First-principles data

- Sc8Te (#189): MS-B86bl density of states within about 0.4 eV of the Fermi energy 1.023 states/eV per atom
- Hf8Sn (#139), (1 0 0) face, 4.7 Å film: vdW-DF-C09 (remark: doubtful) density of states within about 0.2 eV of the Fermi energy 1.131 states/eV per atom